Computed values

monoclinic (P21/c) Hf0.5Zr0.5O2 with Lu on 6.25% of the cation sites and Ta on 6.25% of the cation sites (stress-free, one quasi-random Hf14Zr14Lu2Ta2O64 cell) was studied in HSE06 hybrid DFT (remark: not checked against measurements), where its mean optical dielectric constant equals 4.40.
Within r2SCAN+rVV10, the tetragonal (P42/nmc) phase of HfO2 doped with Dy on 6.25% of cation sites, with 1.56% of the O sites vacant for charge compensation (stress-free, one quasi-random Hf30Dy2O63 cell) (remark: not checked against measurements) is found to have a mean optical dielectric constant of 4.73.
Gd,F-codoped t-ZrO2 (P42/nmc) with 6.25% Gd on the cation sublattice and 3.12% F on the anion sublattice (stress-free, one quasi-random Zr30Gd2O62F2 cell) was studied in HSE06 hybrid DFT (remark: not checked against measurements), where its mean optical dielectric constant equals 4.63.
P21/c ZrO2 with 3.12% of the cations replaced by Al and 3.12% by Ta (stress-free, one quasi-random Zr30AlTaO64 cell) was studied in r2SCAN+rVV10 (remark: not checked against measurements), where its mean optical dielectric constant equals 4.87.